## rhombohedral Ga5N2P2Sb (space group R3m, #160)
PET-OMat-S (machine-learned potential) results
wavenumber of the lowest-lying optical phonon at the Brillouin zone centre (negative if imaginary): 41.16 cm-1

## monoclinic Ti2MoGeSi5 (space group C2, #5)
PET-MAD-S 1.6 (machine-learned potential) results
wavenumber of the lowest-lying optical phonon at the Brillouin zone centre (negative if imaginary): 156.5 cm-1

## monoclinic PdNb2S6 (space group C2/m, #12)
r2SCAN+rVV10 results
wavenumber of the lowest-lying optical phonon at the Brillouin zone centre (negative if imaginary): 83.19 cm-1

## arsenopyrite-type FeAsSe
DFT-PBEsol results
wavenumber of the lowest-lying optical phonon at the Brillouin zone centre (negative if imaginary): 117.8 cm-1

## tetragonal AgCd2GaTe4 (space group I-42m, #121), (001) in-plane biaxial strain of +1%
PET-OMAD-S (machine-learned potential) results
wavenumber of the lowest-lying optical phonon at the Brillouin zone centre (negative if imaginary): 37.49 cm-1

## rhombohedral Zr2InC (space group R3m, #160)
DFT-PBEsol results
wavenumber of the lowest-lying optical phonon at the Brillouin zone centre (negative if imaginary): 82.19 cm-1
ρab (phonon-limited, 300 K): 11.13 uOhm cm
ρph(300 K) along c: 76.60 uOhm cm
electron-phonon coupling parameter: 0.172
electronic mean free path at T = 300 K: 14.42 nm

## tetragonal Ti4NbV3Si4 (space group I-42m, #121)
SevenNet-l3i5 (machine-learned potential) results
wavenumber of the lowest-lying optical phonon at the Brillouin zone centre (negative if imaginary): 82.91 cm-1

## hexagonal Sc2O (space group P63mc, #186)
MACE-MPA-0 (machine-learned potential) results
wavenumber of the lowest-lying optical phonon at the Brillouin zone centre (negative if imaginary): 68.10 cm-1

## orthorhombic NiCuAl (space group Cmcm, #63), (010) in-plane biaxial strain of +2.4%, no out-of-plane cell relaxation
PET-OMat-S (machine-learned potential) results
wavenumber of the lowest-lying optical phonon at the Brillouin zone centre (negative if imaginary): 48.29 cm-1

## orthorhombic AlTaW4 (space group Cmmm, #65)
PET-OMAD-S (machine-learned potential) results
wavenumber of the lowest-lying optical phonon at the Brillouin zone centre (negative if imaginary): 119.0 cm-1

## tetragonal Cu2ZnBr4 (space group P-42m, #111), under an applied pressure of 4.5 GPa
DFT-PBEsol results
wavenumber of the lowest-lying optical phonon at the Brillouin zone centre (negative if imaginary): 35.30 cm-1

## tetragonal Ti3RhNi2 (space group P4/mmm, #123)
SevenNet-l3i5 (machine-learned potential) results
wavenumber of the lowest-lying optical phonon at the Brillouin zone centre (negative if imaginary): 67.98 cm-1

## wurtzite AlAs (space group P63mc), -2.4% uniaxial strain along [0001]
DFT-PBEsol results
wavenumber of the lowest-lying optical phonon at the Brillouin zone centre (negative if imaginary): 62.62 cm-1
mean phonon thermal conductivity κph at a temperature of 300 K: 55.46 W m⁻¹ K⁻¹
κph(300 K) perpendicular to the c axis: 56.39 W m⁻¹ K⁻¹
κL along the c axis at 300 K: 53.60 W m⁻¹ K⁻¹
Tr(κL)/3 at 300 K with zero isotopic mass variance: 55.46 W m⁻¹ K⁻¹
observed: unstrained AlAs (sphalerite, F-43m): thermal conductivity = 84 W/(m K) (300 K); unstrained AlAs (zincblende, F-43m): thermal conductivity = 0.8 W/(cm K)

## orthorhombic HfZr2TiN4 (space group Pmmm, #47)
SevenNet-l3i5 (machine-learned potential) results
wavenumber of the lowest-lying optical phonon at the Brillouin zone centre (negative if imaginary): 91.21 cm-1

## monoclinic GaAlS3 (space group Cc, #9)
DFT-r2SCAN results
wavenumber of the lowest-lying optical phonon at the Brillouin zone centre (negative if imaginary): 83.29 cm-1
mean clamped-ion dielectric constant: 4.947
long-wavelength index of refraction (isotropic average): 2.224

## orthorhombic Al3AsSb2 (space group Imm2, #44), under an applied pressure of 3 GPa
DFT-r2SCAN results
wavenumber of the lowest-lying optical phonon at the Brillouin zone centre (negative if imaginary): 67.23 cm-1
mean phonon thermal conductivity κph at a temperature of 300 K: 43.08 W m⁻¹ K⁻¹
Tr(κL)/3 at 300 K with zero isotopic mass variance: 44.01 W m⁻¹ K⁻¹